When FrCuThTe₃ (francium copper thorium telluride) [Cmcm, No. 63] is calculated with r²SCAN+rVV10, the mean Bader charge on francium atoms is 0.79 e, the mean Bader charge on copper atoms is 0.17 e, the mean Bader charge on thorium atoms is 2.03 e and the mean Bader charge on tellurium atoms is -1.00 e.
When Cs₂Ge₄O₇ [P-3m1, No. 164] is calculated with r2SCAN, the E(VB) − E(VB−1) is 0.03 eV.
When BaP2 [P21/c] is calculated with HSE06, the calculated energy gap is 1.12 eV.
We ran r2SCAN on TiMnGe (titanium manganese germanide) [P-62m, No. 189] and found that its magnetic moment is 0.86 μB per atom.